Computed values

Formula	Space group	Functional	Result
Ba4SrAs4	Cmce	r²SCAN	atomic volume 34.1 A^3/atom
Ba$_{2}$PbO$_{3}$	No. 198	r²SCAN	G 14 GPa; Young's modulus E 37 GPa